Calculated properties

[HSE06-D3(BJ)//r²SCAN+rVV10] amorphous SiO₂ surface bearing 4.1 Si-CH₃ groups per square nanometer, etch step (*O)3Si(CH3) + HF(g) + H2O(g) → (*O)2SiF(CH3) + *OH + H2O(g) (HF breaking the Si-O back bond, with H2O as the proton's relay), Si center with bond distances of 1.61, 1.64 and 1.66 Å to O and 1.84 Å to C before reaction, 1.66 Å bond cleaved, 1.45 nm² simulation cell (remark: r2SCAN+rVV10 missed its lab check on barriers; may include the release of crowding strain; one patch of a glass that a learned potential made; one site of one small amorphous model): activation energy from the adsorbed state = 1.17 eV, barrier height relative to the separated reactants = 0.09 eV, activation energy of the reverse reaction starting from the adsorbed products = 2.31 eV
[HSE06-D3(BJ)//r²SCAN+rVV10 with a CCSD(T) cluster correction] Si(100)-(2×1), with one H on each dimer atom, etch step (*Si)2(*SiH)CH + HCl(g) → (*Si)(*SiH)CH2 + *SiCl (HCl breaking the C-Si back bond; C in place of the reacting Si atom), 1.18 nm² cell (remark: r2SCAN+rVV10 missed its lab check on barriers): activation energy from the adsorbed state = 1.54 eV, barrier height relative to the separated reactants = 1.32 eV, Ea,rev = 1.60 eV, effective activation energy Ea,eff (greatest rise from any state to any later state) = 1.54 eV
[HSE06-D3(BJ)//r²SCAN+rVV10] H-terminated Si₀.₅Ge₀.₅(100)-(2×1) surface with one H per dimer atom, etch step (*Ge)(*GeH)(*Si)SiF + HF(g) + H2O(g) → (*Ge)(*Si)SiF2 + *GeH2 + H2O(g) (HF breaking the Si-Ge dimer bond, with H2O as the proton's relay), site with one Si atom initially bonded to one F (1.61 Å), one Si (2.36 Å) and two Ge (2.39, 2.45 Å), 1.22 nm² surface cell (remark: r2SCAN+rVV10 missed its lab check on barriers; a higher saddle may lie on the way; a lower path may exist; one random arrangement of the alloy; the saddle covers only a later part of the step): activation energy from the adsorbed state = 0.93 eV, TS energy relative to separated reactants = 0.14 eV